Computed values

| Compound | Case | Functional | Remark | Result |
|---|---|---|---|---|
| reduced-density amorphous InGaZnO<sub>4</sub> (ρ = 5.24 g cm⁻³) | metal with a share of the trapped electrons at an O vacancy holding one H (charge -1; with two electrons trapped on metals) | HSE06 on r2SCAN geometries | such values missed their lab check; a learned potential made the glass; some sites may ionize in a larger cell; most sites are probably less stable than at charge +1 | size of the quadrupole coupling C_Q of ⁶⁷Zn (mean over 8 sites where that is Zn) 23.2 MHz; size of the quadrupole coupling C_Q of ⁶⁷Zn (lowest of 8 sites where that is Zn) 9.3 MHz; size of the quadrupole coupling C_Q of ⁶⁷Zn (highest of 8 sites where that is Zn) 47.5 MHz; scatter (1σ) of the size of the quadrupole coupling C_Q of ⁶⁷Zn (over 8 sites where that is Zn) 13.2 MHz; size of the quadrupole coupling C_Q of ⁷¹Ga (mean over 7 sites where that is Ga) 23.0 MHz; size of the quadrupole coupling C_Q of ⁷¹Ga (lowest of 7 sites where that is Ga) 8.6 MHz |
| amorphous Ga-Zn oxide (Ga:Zn = 1:5) | nearest metal to an H on metal at an O vacancy holding one H (charge +1) | HSE06 on r2SCAN geometries | such values missed their lab check; a learned potential made the glass; some sites include a lasting rearrangement of the glass | size of the quadrupole coupling C_Q of ⁶⁷Zn (mean over 4 sites where that is Zn) 15.4 MHz; size of the quadrupole coupling C_Q of ⁶⁷Zn (lowest of 4 sites where that is Zn) 11.3 MHz; size of the quadrupole coupling C_Q of ⁶⁷Zn (highest of 4 sites where that is Zn) 18.2 MHz; scatter (1σ) of the size of the quadrupole coupling C_Q of ⁶⁷Zn (over 4 sites where that is Zn) 3.0 MHz |
| amorphous 4:2:3 indium-gallium-zinc oxide | metal atom (of those within 4 Å) whose 1s level changes most at an O vacancy (charge +2) | r²SCAN | such values missed their lab check; a learned potential made the glass; some sites aren't minima in HSE06; some sites include a lasting rearrangement of the glass | size of the quadrupole coupling C_Q of ⁶⁷Zn (mean over 11 sites where that is Zn) 35.7 MHz; size of the quadrupole coupling C_Q of ⁶⁷Zn (lowest of 11 sites where that is Zn) 12.2 MHz; size of the quadrupole coupling C_Q of ⁶⁷Zn (highest of 11 sites where that is Zn) 59.6 MHz; scatter (1σ) of the size of the quadrupole coupling C_Q of ⁶⁷Zn (over 11 sites where that is Zn) 15.2 MHz; size of the quadrupole coupling C_Q of ⁶⁷Zn (mean over the 3 sites where it's bonded to 3 O) 54.2 MHz; size of the quadrupole coupling C_Q of ⁶⁷Zn (mean over the 8 sites where it's bonded to 4 O) 28.8 MHz |
| amorphous 2:1:3 indium-gallium-zinc oxide | nearest metal to an H on metal at an O vacancy holding one H (charge -1; with two electrons trapped on metals) | LAK on r2SCAN geometries | such values missed their lab check; a learned potential made the glass; some sites may ionize in a larger cell; some sites include a lasting rearrangement of the glass; most sites are probably less stable than at charge +1 | size of the quadrupole coupling C_Q of ⁶⁷Zn (mean over 5 sites where that is Zn) 27.8 MHz; size of the quadrupole coupling C_Q of ⁶⁷Zn (lowest of 5 sites where that is Zn) 23.0 MHz; size of the quadrupole coupling C_Q of ⁶⁷Zn (highest of 5 sites where that is Zn) 38.5 MHz; scatter (1σ) of the size of the quadrupole coupling C_Q of ⁶⁷Zn (over 5 sites where that is Zn) 6.2 MHz |
| amorphous 1:1:4 indium-gallium-zinc oxide | nearest metal to an H on metal at an O vacancy holding one H (charge -1; with two electrons trapped on metals) | r²SCAN | such values missed their lab check; a learned potential made the glass; most sites may ionize in a larger cell; some sites include a lasting rearrangement of the glass; most sites are probably less stable than at charge +1 | size of the quadrupole coupling C_Q of ⁶⁷Zn (mean over 8 sites where that is Zn) 17.2 MHz; size of the quadrupole coupling C_Q of ⁶⁷Zn (lowest of 8 sites where that is Zn) 6.7 MHz; size of the quadrupole coupling C_Q of ⁶⁷Zn (highest of 8 sites where that is Zn) 33.2 MHz; scatter (1σ) of the size of the quadrupole coupling C_Q of ⁶⁷Zn (over 8 sites where that is Zn) 8.2 MHz; size of the quadrupole coupling C_Q of ⁷¹Ga (mean over 4 sites where that is Ga) 15.7 MHz; size of the quadrupole coupling C_Q of ⁷¹Ga (lowest of 4 sites where that is Ga) 12.7 MHz |
| amorphous 5:1:3 indium-gallium-zinc oxide | metal atom (of those within 4 Å) whose 1s level changes most at interstitial H (charge +1) | HSE06 on r2SCAN geometries | such values missed their lab check; a learned potential made the glass; some sites aren't minima in HSE06; some sites include a lasting rearrangement of the glass | size of the quadrupole coupling C_Q of ⁶⁷Zn (mean over 6 sites where that is Zn) 26.3 MHz; size of the quadrupole coupling C_Q of ⁶⁷Zn (lowest of 6 sites where that is Zn) 17.4 MHz; size of the quadrupole coupling C_Q of ⁶⁷Zn (highest of 6 sites where that is Zn) 46.4 MHz; scatter (1σ) of the size of the quadrupole coupling C_Q of ⁶⁷Zn (over 6 sites where that is Zn) 12.5 MHz |
| amorphous 1:1:2 indium-gallium-zinc oxide | nearest metal to an H on metal at an O vacancy holding one H (charge +1) | LAK on r2SCAN geometries | such values missed their lab check; a learned potential made the glass; some sites include a lasting rearrangement of the glass | size of the quadrupole coupling C_Q of ⁶⁷Zn (mean over 9 sites where that is Zn) 24.7 MHz; size of the quadrupole coupling C_Q of ⁶⁷Zn (lowest of 9 sites where that is Zn) 19.5 MHz; size of the quadrupole coupling C_Q of ⁶⁷Zn (highest of 9 sites where that is Zn) 40.2 MHz; scatter (1σ) of the size of the quadrupole coupling C_Q of ⁶⁷Zn (over 9 sites where that is Zn) 7.2 MHz; size of the quadrupole coupling C_Q of ⁷¹Ga (mean over 5 sites where that is Ga) 15.3 MHz; size of the quadrupole coupling C_Q of ⁷¹Ga (lowest of 5 sites where that is Ga) 12.0 MHz |
| amorphous Ga-Zn oxide (Ga:Zn = 1:2) | nearest metal to an H on metal at interstitial H (charge -1) | LAK on r2SCAN geometries | such values missed their lab check; a learned potential made the glass; some sites include a lasting rearrangement of the glass; most sites probably have a lower form | size of the quadrupole coupling C_Q of ⁶⁷Zn (mean over 6 sites where that is Zn) 21.8 MHz; size of the quadrupole coupling C_Q of ⁶⁷Zn (lowest of 6 sites where that is Zn) 17.1 MHz; size of the quadrupole coupling C_Q of ⁶⁷Zn (highest of 6 sites where that is Zn) 26.2 MHz; scatter (1σ) of the size of the quadrupole coupling C_Q of ⁶⁷Zn (over 6 sites where that is Zn) 4.0 MHz |
| amorphous In-Ga-Zn oxide (In:Ga:Zn = 1:2:1) | metal atom (of those within 4 Å) whose 1s level changes most at interstitial H (charge +1) | r²SCAN | such values missed their lab check; a learned potential made the glass; some sites include a lasting rearrangement of the glass | size of the quadrupole coupling C_Q of ⁶⁷Zn (mean over 5 sites where that is Zn) 23.8 MHz; size of the quadrupole coupling C_Q of ⁶⁷Zn (lowest of 5 sites where that is Zn) 18.2 MHz; size of the quadrupole coupling C_Q of ⁶⁷Zn (highest of 5 sites where that is Zn) 30.1 MHz; scatter (1σ) of the size of the quadrupole coupling C_Q of ⁶⁷Zn (over 5 sites where that is Zn) 5.2 MHz; size of the quadrupole coupling C_Q of ⁷¹Ga (mean over 5 sites where that is Ga) 19.1 MHz; size of the quadrupole coupling C_Q of ⁷¹Ga (lowest of 5 sites where that is Ga) 11.7 MHz |
| amorphous 2:1:1 indium-gallium-zinc oxide | nearest metal to an H on metal at interstitial H (charge -1) | HSE06 on r2SCAN geometries | such values missed their lab check; a learned potential made the glass; some sites include a lasting rearrangement of the glass; most sites probably have a lower form | size of the quadrupole coupling C_Q of ⁶⁷Zn (mean over 10 sites where that is Zn) 20.3 MHz; size of the quadrupole coupling C_Q of ⁶⁷Zn (lowest of 10 sites where that is Zn) 9.5 MHz; size of the quadrupole coupling C_Q of ⁶⁷Zn (highest of 10 sites where that is Zn) 31.9 MHz; scatter (1σ) of the size of the quadrupole coupling C_Q of ⁶⁷Zn (over 10 sites where that is Zn) 7.9 MHz; size of the quadrupole coupling C_Q of ⁷¹Ga (mean over 7 sites where that is Ga) 16.7 MHz; size of the quadrupole coupling C_Q of ⁷¹Ga (lowest of 7 sites where that is Ga) 2.9 MHz |